compound, symmetry, system, functional, remark, result, measured
LaSc₇Cr₈Te₈O₄₈, "P1̄, triclinic", -, r2SCAN+U, -, elastic shear modulus 88 GPa; Young's modulus (Y) 226 GPa, -
La₂IrGa (201̄), "P2₁/m, monoclinic", -, r2SCAN, -, work function φ 2.64 eV, -
BaSrHfSnO₆ (311), "F4̄3m, cubic", -, r2SCAN, -, surface energy γ 1.60 J/m2, -
SmAuCd, "P6̄2m, hexagonal", -, r2SCAN, -, formation energy from the elements -0.74 eV/atom, -
Bi23ScGe2O40, P1, -, r2SCANh, -, magnetic moment 0.00 μ_B/atom, -
Ag2In2Te3Se, C2, -, HSE06, -, theoretical minimum direct energy gap 0.95 eV, -
YNiSi, "Pnma, orthorhombic", compare: structure, RPBE, -, RPBE equilibrium volume 17.58 Å3/atom; E_form (GGA-RPBE) -0.800 eV/atom, -
FeCo₃Ge, "Cmcm, orthorhombic", -, r2SCAN, -, lowest antisite pair formation energy 0.46 eV, -
rock-salt SnTe, Fm-3m, -, "the study of doping limits (r2SCAN+rVV10, against HSE06's band edges)", -, n-type doping limit below the CBM 0.33 eV, -
Cu₃Mo₂O₈(OH)₂, "P1̄, triclinic", -, r2SCAN+U, the magnetic order is undecided, maximum magnetic moment on an individual atom 0.69 Bohr magnetons; saturation magnetization 0.00 T; energy by which FM order is favored over the best competing order -2 meV per magnetic atom, -
Mg₇MnMo₁₆O₃₂, "I4̄2m, tetragonal", -, r2SCAN+U, -, elastic shear modulus 44 GPa; Young's modulus (Y) 121 GPa, -
Ti3Cu, P4/mmm, -, r2SCAN, -, theoretical VBM–CBM gap 0.00 eV, -
Cr₂UO₆, "P3̄1m, trigonal", -, r2SCAN, -, maximum magnetic moment on an individual atom 2.29 Bohr magnetons; saturation magnetization 0.00 T; energy by which FM order is favored over the best competing order -50 meV per magnetic atom, -
spinel ZnGa₂O₄, "Fd3̄m, cubic", treated as non-magnetic, HSE06, -, mean atomic volume 10.3 Å3/atom, -
Ba₂ZnS₃, "Pnma, orthorhombic", -, r2SCAN, -, ρ 4.49 g/cm³; energy relative to competing phases -16 meV atom⁻¹; E_coh 4.36 eV/atom, "density = 4.52 g/cm³ (orthorhombic, calculated from lattice parameters)"
NbMo, "Pm3̄m, cubic", treated as non-magnetic, r2SCAN, -, ρ 9.40 g/cm³; E_coh 6.16 eV/atom; Fermi-level density of states 0.557 per eV per atom, -
LaPd₂Au, "Pmma, orthorhombic", -, r2SCAN, -, magnetic moment 0.00 μ_B/atom, -
YAl₇N₈, "Cm, monoclinic", Be on the Al site (Be_Al), "r2SCAN, against HSE06's band edges", -, "donor depth below Ec 3.13 eV; trap depth of the deepest defect level, relative to the nearest band edge 1.58 eV; acceptor transition level relative to the valence band maximum 1.58 eV; classical carrier capture barrier ΔEb 1.08 eV; acceptor-related emission peak energy 2.01 eV", -
MgPtIn₄, "I4/mcm, tetragonal", -, r2SCAN+rVV10, -, magnetic moment 0.00 μ_B/atom, -
NaTl₃S₂, "Pmc2₁, orthorhombic", -, r2SCAN+rVV10, -, formation energy from the elements -0.59 eV/atom, -
Ni8Si2P, C2/m, (40-1) surface, RPBE, -, adsorption energy of intact N₂ (RPBE) -0.77 eV, -
CsNa2PS4, I-42m, -, an optimally tuned hybrid (PBE-based), -, tuned short-range Fock exchange fraction α 36.1 %; spread Ω of the Wannier function used in the optimal tuning 3.31 Å², -
CaBi2O4, C2/m, -, r2SCAN+rVV10, -, magnetic moment 0.00 μ_B/atom, -
Magnéli phase V₅O₉ (102̄), "P1̄, triclinic", -, r2SCAN+U, -, ionization energy 5.26 eV, -